amorphous SiO₂ with 4.1 OH groups per square nanometer, reaction O-H* + SiH3(NiPr2) → O-SiH3* + HNiPr2 (first ligand exchange), 1.45 nm² cell
functional: transition-state theory on rev-vdW-DF2//r2SCAN+rVV10
remark: r2SCAN+rVV10 missed its lab check on barriers; one patch of a glass that a learned potential made; the products lie above the transition state; the reference surface relaxed to a lower form
log10 k_ads→TS (k in s⁻¹) at 100 °C: 8.2
log10 k_ads→TS (k in s⁻¹) at 200 °C: 9.0
log10 k_ads→TS (k in s⁻¹) at 300 °C: 9.6
log10 k_ads→TS (k in s⁻¹) at 400 °C: 9.9

GeAsSe (Pnna), interstitial Si
functional: DD-RSH-CAM
shortest Si–Se separation, defect charge +4: 2.31 angstrom
shortest Si–As separation, defect charge +2: 2.36 angstrom
shortest Si–As separation, defect charge +1: 2.34 angstrom

ruthenium silicide (Ru₅Si₃) (Pbam), r2SCAN structure, axes c < a < b
functional: LAK
ballistic conductance per unit area across the (001) plane: 0.604 ×10¹⁵ S/m²
ballistic conductance per unit area across the (100) plane: 0.390 ×10¹⁵ S/m²
ballistic conductance per unit area across the (010) plane: 0.354 ×10¹⁵ S/m²
ballistic conductance per unit area across the (110) plane: 0.379 ×10¹⁵ S/m²
ballistic conductance per unit area across the (101) plane: 0.559 ×10¹⁵ S/m²
ballistic conductance per unit area across the (011) plane: 0.582 ×10¹⁵ S/m²

atomic H adsorbed on Ru(0001), with a full layer of H in fcc hollows, coverage 0.99 per nm²
functional: r2SCAN+rVV10
shortest H(adsorbate)-Ru(surface) bond length: 1.59 angstrom

yttrium aluminum nitride (YAl₃N₄) (Cm), Fᵢ center, an ordered alloy
functional: DFT-r2SCAN
remark: the guest may have taken a host atom's site
Bader charge on F for defect charge state q = +2: -0.92 e
Bader charge on F for defect charge state q = +1: -0.92 e

gas-phase ion-pair formation e⁻ + Pt(MeCp)Me → PtMe⁻ + MeCp⁺ + e⁻
functional: B2GP-PLYP-D3(BJ)//ωB97X-D3(BJ)
remark: not checked against measurements; a ground state's spin is unsure
reaction threshold energy from thermochemistry at 0 K: 9.03 eV

wurtzite GaN co-doped with Zn (4.17% of cation sites) and Zr (4.17% of cation sites), stress-free, one quasi-random Ga44Zn2Zr2N48 cell, single domain
functional: r2SCAN+rVV10
remark: not checked against measurements
elastic stiffness C11: 344 GPa
elastic stiffness C12: 138 GPa
elastic stiffness C13: 105 GPa
elastic stiffness C33: 370 GPa
elastic stiffness C44: 90 GPa

(CH₃)₂NNH₂ on F/Ir(111) at an F precoverage of 9.7 atoms/nm², 1.03 nm² cell
functional: rev-vdW-DF2
net atoms-in-molecules (AIM) charge of the adsorbate: 0.59 e
adsorption-induced work function change: -1.77 eV
top harmonic vibrational frequency of the adsorbed species: 3137 cm^-1

a-In–Ga–Zn–O with cation ratio In:Ga:Zn = 4:1:1, O atom (bonded to 3 In; 3.50 Å from the defect) at an O vacancy (charge 0; the missing O was bonded to 2 In and 1 Ga; nearest metals In at 1.6 Å, In at 1.8 Å, Ga at 2.8 Å, In at 3.2 Å and In at 3.9 Å)
functional: DFT-r2SCAN
remark: such values missed their lab check; a learned potential made the glass; includes a lasting rearrangement of the glass
¹⁷O QCC (C_Q): 5.60 MHz
electric field gradient asymmetry parameter: 0.48

gas-phase dissociative ionization e⁻ + (CH2SiCl2)2 → C2H4Cl3Si2 (SMILES Cl[Si]1C[Si](Cl)(Cl)C1) + Cl⁺ + 2 e⁻, parent molecule: 1,1,3,3-tetrachloro-1,3-disilacyclobutane
functional: r2SCAN-D4//ωB97X-D3(BJ)
remark: not checked against measurements
reaction threshold energy from thermochemistry at 0 K: 17.66 eV

the reaction MoCl4* + H* → MoCl3* + HCl* on Si-terminated tetragonal MoSi2(112)
functional: optB88-vdW//rev-vdW-DF2
remark: the same calculation in rev-vdW-DF2 missed its lab check; the barrier may be too low, as DFT didn't follow the whole path
ΔE‡ from the separately adsorbed reactants: 1.45 eV

wurtzite Al0.67Sc0.33N with Ca on 12.5% of the cation sites and compensating vacancies on 4.17% of the N sites, stress-free, one quasi-random Al26Sc16Ca6N46 cell
functional: DFT-r2SCAN
remark: the same calculation in r2SCAN+rVV10 missed its lab check
ε∞ (E ⊥ c): 5.16
electronic contribution-only relative permittivity ε_∞,33, 3 ∥ c: 5.45